First-principles data

Compound & Symmetry & Theory & Result \\
\hline
Cu$_{2}$HgGeTe$_{2}$Se$_{2}$ & C2, #5 & the study of doping limits (r²SCAN+rVV10, against HSE06's band edges) & E$_{CBM}$ − E$_{pin}$ for n-type doping 0.02 eV; p-type Fermi level limit above E$_{v}$ -0.13 eV \\
Mg3ZnS4 & P-43m & the study of doping limits (r²SCAN+rVV10, against HSE06's band edges) & E$_{CBM}$ − E$_{pin}$ for n-type doping 0.05 eV; p-type Fermi level limit above E$_{v}$ 0.37 eV \\
HgGaSbTe & R3m & the study of doping limits (r²SCAN, against HSE06's band edges) & E$_{CBM}$ − E$_{pin}$ for n-type doping -0.39 eV; p-type Fermi level limit above E$_{v}$ 0.17 eV; larger of the n-type and p-type doping limits 0.17 eV \\
SbAsSe$_{3}$ & Pnma, #62 & the study of doping limits (r²SCAN+rVV10, against HSE06's band edges) & E$_{CBM}$ − E$_{pin}$ for n-type doping 0.20 eV; p-type Fermi level limit above E$_{v}$ 0.00 eV; lower of the n-type and p-type doping limits 0.00 eV \\
Sr$_{3}$SbBO$_{3}$ & P6$_{3}$/mmc, #194 & the study of doping limits (r²SCAN, against HSE06's band edges) & E$_{CBM}$ − E$_{pin}$ for n-type doping 0.18 eV; p-type Fermi level limit above E$_{v}$ -0.32 eV \\
GaN & - & the study of doping limits (r²SCAN, against HSE06's band edges) & E$_{CBM}$ − E$_{pin}$ for n-type doping -1.21 eV; p-type Fermi level limit above E$_{v}$ 0.15 eV \\
HgZn3Te4 & Pmn21 & the study of doping limits (r²SCAN+rVV10, against HSE06's band edges) & E$_{CBM}$ − E$_{pin}$ for n-type doping 0.47 eV; p-type Fermi level limit above E$_{v}$ -0.58 eV \\
chalcopyrite ZnGeAs$_{2}$ & - & the study of doping limits (r²SCAN, against HSE06's band edges) & E$_{CBM}$ − E$_{pin}$ for n-type doping 0.05 eV; p-type Fermi level limit above E$_{v}$ -0.39 eV; lower of the n-type and p-type doping limits -0.39 eV \\
Cu$_{2}$InBSe$_{4}$ & I-4, #82 & the study of doping limits (r²SCAN+rVV10, against HSE06's band edges) & E$_{CBM}$ − E$_{pin}$ for n-type doping 1.11 eV; p-type Fermi level limit above E$_{v}$ -0.29 eV \\
Hg2CdTe3 & Cc & the study of doping limits (r²SCAN+rVV10, against HSE06's band edges) & E$_{CBM}$ − E$_{pin}$ for n-type doping -0.42 eV; p-type Fermi level limit above E$_{v}$ -0.32 eV; lower of the n-type and p-type doping limits -0.42 eV \\
Ca6Sn2NF & Fm-3m & the study of doping limits (r²SCAN, against HSE06's band edges) & E$_{CBM}$ − E$_{pin}$ for n-type doping 0.04 eV; p-type Fermi level limit above E$_{v}$ -0.94 eV; lower of the n-type and p-type doping limits -0.94 eV \\
LiB$_{6}$C & Amm2, #38 & the study of doping limits (r²SCAN+rVV10, against HSE06's band edges) & E$_{CBM}$ − E$_{pin}$ for n-type doping -0.69 eV; p-type Fermi level limit above E$_{v}$ -0.24 eV \\
Cd$_{3}$In$_{2}$Se$_{6}$ & R3, #146 & the study of doping limits (r²SCAN+rVV10, against HSE06's band edges) & E$_{CBM}$ − E$_{pin}$ for n-type doping -0.07 eV; p-type Fermi level limit above E$_{v}$ 0.87 eV; lower of the n-type and p-type doping limits -0.07 eV \\
Bi2GeS4 & R-3m & the study of doping limits (r²SCAN+rVV10, against HSE06's band edges) & E$_{CBM}$ − E$_{pin}$ for n-type doping 0.62 eV; p-type Fermi level limit above E$_{v}$ 1.11 eV; larger of the n-type and p-type doping limits 1.11 eV \\
Ba$_{3}$Al$_{3}$N$_{5}$ & P-1, #2 & the study of doping limits (r²SCAN, against HSE06's band edges) & E$_{CBM}$ − E$_{pin}$ for n-type doping 0.35 eV; p-type Fermi level limit above E$_{v}$ 0.60 eV; lower of the n-type and p-type doping limits 0.35 eV \\
Ga$_{3}$SiCN$_{3}$ & Pm, #6 & the study of doping limits (r²SCAN, against HSE06's band edges) & E$_{CBM}$ − E$_{pin}$ for n-type doping 0.93 eV; p-type Fermi level limit above E$_{v}$ 2.16 eV \\